Computed values

Formula, Space group, Case, experiment, Functional, Remark, Result
ScTi7Ni4, Cm, close pair, -, HSE06, doubtful: it includes the strain energy of another functional's geometry, energy change ΔE on forming the pair from isolated defects -0.188 eV
rhombohedral PtY2Te, R3m, -, -, r2SCAN, -, formation energy -1.45 eV per atom
pyrite-type PbO2, Pa-3, "substitutional Mn on the Pb site (Mn_Pb), 1 in 8", "undoped PbO2 (β, P42/mnm): optical gap = 1.7 eV", HSE06, -, calculated widest band gap in the vicinity of the Fermi level 0.510 eV; calculated E_gap (HOMO-LUMO) 0.510 eV; net spin magnetization integrated over the cell 3 μB; maximum atom-resolved spin moment 2.919 μB
triclinic GeSb3Se6, P1, "substitutional In on the Sb site (In_Sb) (site 2 of 3), 1 in 9", -, LDA, "doubtful: the cells may differ in a second way, such as a distortion that only some of them made, so their differences needn't come from the stated change", electronic DOS in a window of about ±0.4 eV centered on the Fermi energy 0.325 states/eV per atom
cubic GaCuLaMg, F-43m, "substitutional Pb on the Mg site (Pb_Mg), 1 in 8", -, PBEsol, -, electronic DOS in a window of about ±0.4 eV centered on the Fermi energy 0.443 states/eV per atom
rhombohedral Al3Ga2N3P2, R3m, "substitutional Ge on the Al site (Ge_Al) (next to 1 N), 1 in 12", -, r2SCAN, -, electronic DOS in a window of about ±0.4 eV centered on the Fermi energy 0.090 states/eV per atom
tetragonal MoTa7, I4/mmm, -, -, SevenNet-0 (machine-learned potential), -, K0 205 GPa
In2Ge2O7, Fd-3m, "Hg substituting for In, 1 in 8", -, r2SCAN, -, net spin magnetization integrated over the cell 1 μB; maximum atom-resolved spin moment 0.122 μB
orthorhombic AlIn3As2Sb2, Fmm2, "neutral In vacancy (V_In) (site 2 of 2), 32-atom cell, from the pure elements", -, MS-B86bl, doubtful: it includes the strain energy of another functional's geometry, defect formation energy 2.51 eV
monoclinic GaZn2AgSe4, Pm, "substitutional S on the Se site (S_Se) (next to 1 Ga and 3 Zn), 1 in 16", -, r2SCAN, -, lattice parameter a 6.721 angstrom; unit-cell edge length b 3.989 angstrom; unit-cell edge length c 7.095 angstrom; mean distance between the dopant and its 4 nearest neighbours 2.432 angstrom; relative change in volume per atom -0.831 %
monoclinic AlGaBAs3, Cm, "(010) surface, 9.4 Å film", -, r²SCAN+rVV10, -, conduction band minimum below the vacuum level 4.35 eV
pyrite-type MgO2, -, "substitutional Ag on the Mg site (Ag_Mg), 1 in 16", -, mBJ, -, net spin magnetization integrated over the cell 1 μB; maximum atom-resolved spin moment 0.469 μB
monoclinic Zn3Cd2Be2S7, Cm, -, -, LDA, -, calculated widest band gap in the vicinity of the Fermi level 1.861 eV; calculated E_gap (HOMO-LUMO) 1.861 eV
hexagonal Al3Ir, P6_3/mmc, "substitutional As on the Ir site (As_Ir), 25% As", -, PBEsol, -, electronic DOS in a window of about ±0.4 eV centered on the Fermi energy 0.249 states/eV per atom
monoclinic Mo2V, C2/m, "(001) surface, 8.7 Å film", -, HSE06, -, electronic DOS in a window of about ±0.2 eV centered on the Fermi energy 0.583 states/eV per atom
monoclinic Bi2Ba4KRbO10, C2/m, -, -, PBEsol+D3(BJ), doubtful: it includes the strain energy of another functional's geometry, excess enthalpy over a mechanical mixture of Immm KBa2BiO5 and Immm RbBa2BiO5 -0.225 meV atom⁻¹
tetragonal NiB, I4_1/amd, -, "NiB (orthorhombic, Cmcm): formation enthalpy = -46.4 kJ/mol (298 K)", MACE-MPA-0 (machine-learned potential), -, formation energy -0.24 eV per atom
Ba2N, R-3m, "(11-20) surface, 3.9 Å film", -, LDA, -, electronic DOS in a window of about ±0.2 eV centered on the Fermi energy 0.462 states/eV per atom
orthorhombic MoCaO3, Pnma, -, -, OFR2, -, electronic DOS in a window of about ±0.4 eV centered on the Fermi energy 0.516 states/eV per atom
trigonal Zn3PdY3Si2, P31m, "neutral Y vacancy (V_Y), 27-atom cell, from the pure elements", -, r2SCAN, -, defect formation energy 3.80 eV
orthorhombic CdZn2Li3Rb3S6, F222, -, -, SOGGA11, -, electron effective mass m* 0.33 mₑ
triclinic Cd2MgSeTe2, P1, "substitutional I on the Se site (I_Se) (next to 2 Cd and 2 Mg), 1 in 6", -, TM, doubtful: it includes the strain energy of another functional's geometry, substitutional energy 1.31 eV
orthorhombic Au4AgBa2Sb3, C222, "substitutional Zn on the Au site (Zn_Au) (site 3 of 3), 1 in 12", -, HSE06, -, electronic DOS in a window of about ±0.4 eV centered on the Fermi energy 0.245 states/eV per atom
tetragonal CoIrSi, P4/nmm, -, -, HSE06, "doubtful: a missing or small moment may come from starting with too little spin, or none", electronic DOS in a window of about ±0.4 eV centered on the Fermi energy 0.512 states/eV per atom
rhombohedral SnCdPb3S5, R3m, "(11-20) surface, 4.1 Å film", -, vdW-DF2, -, calculated lowest direct bandgap 1.734 eV
orthorhombic TaLaN2O, Pmc2_1, "neutral N vacancy (V_N) (4-fold site), 40-atom cell, from the pure elements", -, PBEsol, -, defect formation energy 2.75 eV
trigonal NbLiO3, -, "substitutional Se on the Nb site (Se_Nb), 1 in 8", -, LDA, doubtful: it includes the strain energy of another functional's geometry, substitutional energy 8.45 eV
orthorhombic Ga2BN2P, Imm2, -, -, HSE06, -, electron effective mass m* 0.34 mₑ
cubic perovskite TiSrO3, -, -, band gap = 3.2 eV (cubic perovskite), HSE06, -, calculated widest band gap in the vicinity of the Fermi level 3.297 eV; calculated E_gap (HOMO-LUMO) 3.297 eV
monoclinic ZnRuCa, C2/m, "substitutional Zr on the Ca site (Zr_Ca), 1 in 12", -, SG4, doubtful: it includes the strain energy of another functional's geometry, substitutional energy -0.33 eV
K2NiF4-type SnBa2O4, -, "substitutional Bi on the Sn site (Bi_Sn), 1 in 5", -, DD-RSH-CAM, doubtful, calculated widest band gap in the vicinity of the Fermi level 2.175 eV
monoclinic CaPSe3, P2_1/c, "(110) surface, 9.0 Å film", -, r2SCAN, -, conduction band minimum below the vacuum level 4.78 eV